compound	space group	system	method	result
Pt2TiNbS8	No. 12	-	DFT-HSE06	density of states within about 0.4 eV of the Fermi level 0.211 states/eV per atom
Ni7LaO12	No. 204	under 6 GPa pressure	BEEF-vdW	density of states within about 0.4 eV of the Fermi level 0.577 states/eV per atom; spin polarisation near the Fermi level -24.85 %; largest spin moment on one atom 0.551 μB